Calculated properties

At the GGA-PBEsol level, rhombohedral HgZnS2 (R3m, #160) (at 6 GPa) shows a calculated E_gap of 0.40 eV.